First-principles data

compound & space group & functional & Hill-averaged shear modulus G$_{H}$ [GPa] & modulus of elasticity (Hill average) [GPa] & C$_{11}$ [GPa] & C$_{12}$ [GPa] & C$_{13}$ [GPa] & C$_{33}$ [GPa] \\
\hline
Zr$_{3}$C & #167 & MACE-MPA-0 (machine-learned potential) & 42.56 & 114.4 & 175.2 & 92.02 & 91.39 & 202.7 \\